Simulation summary

Formula & Space group & Theory & Film k at 365 nm & Thin-film refractive index (n) at λ = 365 nm \\
\hline
Tm₆BiO₁₂ & R3̄ & r²SCAN, with independent particles & 0.26 & 2.13 \\
PbBi₆S₄ & R3̄m & r²SCAN, with independent particles & 3.69 & 3.42 \\
Er₇Ir₂Se₂ & Imm2 & r²SCAN, with independent particles & 1.84 & 2.70 \\
NaLi₁₁Ag₆BiSb₅ & Pmm2 & r²SCAN with the gap of HSE06, with independent particles & 2.48 & 4.09 \\